Computed values

At the PET-OMat-S (machine-learned potential) level, a Re_Ir center in Ir (iridium) in I4/mmm, #139 (substituted fraction x = 1/36) shows a substitution energy of -0.67 eV.